DFT results

transition-state theory on rev-vdW-DF2//r²SCAN+rVV10 run on hydroxylated m-HfO2(-111) with 2.3 terminal and 2.3 bridging OH groups per nm², reaction O-H* + RuCp2 → O-Ru(C5H5)* + CpH (first ligand exchange), A = 1.31 nm² per surface cell (remark: r2SCAN+rVV10 missed its lab check on barriers; the products lie above the transition state; the reference surface relaxed to a lower form) finished: log10 of the rate constant in s⁻¹ from the adsorbed state at 100 °C = -11.0, log10 of the rate constant in s⁻¹ from the adsorbed state at 200 °C = -6.0, log10 of the rate constant in s⁻¹ from the adsorbed state at 300 °C = -2.7, log10 of the rate constant in s⁻¹ from the adsorbed state at 400 °C = -0.5
transition-state theory on r²SCAN+rVV10 run on OH-terminated amorphous SiO2 (4.1 OH/nm²), reaction O-H* + Si(nPr)(OMe)3 → O-Si(nPr)(OMe)2* + MeOH (first ligand exchange), A = 1.45 nm² per surface cell (remark: this method missed its lab check on barriers; one patch of a glass that a learned potential made) finished: log10 of the rate constant in s⁻¹ from the adsorbed state at 100 °C = -5.9, log10 of the rate constant in s⁻¹ from the adsorbed state at 200 °C = -2.0, log10 of the rate constant in s⁻¹ from the adsorbed state at 300 °C = 0.5, log10 of the rate constant in s⁻¹ from the adsorbed state at 400 °C = 2.3